Computed values

3-hexyne adsorbed on bare Co(0001), coverage 0.68 per nm², intact by vdW-DF2 -> shortest bond length between an C atom of the adsorbate and an Co atom of the surface 2.10 Å
SiI3CH2CHCH2 adsorbed on the Co/Si-terminated CoSi(100) surface by rev-vdW-DF2 -> closest C(ads)–Co(surf) contact 2.03 Å, closest I(ads)–Co(surf) contact 2.58 Å, longest carbon-carbon bond length in the adsorbate 1.53 Å, length of the C–Si bond in the adsorbed state 1.90 Å, longest Si-I bond length in the adsorbate 2.54 Å